First-principles data

Within PBEsol, a neutral interstitial O atom in BaTi4S8 (space group R-3m) (26-atom cell) is found to have a density of states within about 0.4 eV of the Fermi level of 0.446 states/eV per atom.
Within LDA, Cu at the Ta position in 2Ha-TaSe2 (1 in 8) is found to have a density of states within about 0.4 eV of the Fermi level of 0.538 states/eV per atom.
L11 PdAg was studied in LDA, where its density of states within about 0.4 eV of the Fermi level equals 0.513 states/eV per atom.
Within HSE06, Sn substituting for Ru (site 2 of 2) in 6H-BaRuO3 (space group P63/mmc) (1 in 6) (remark: doubtful: a missing or small moment may come from starting with too little spin, or none) is found to have a density of states within about 0.4 eV of the Fermi level of 0.372 states/eV per atom.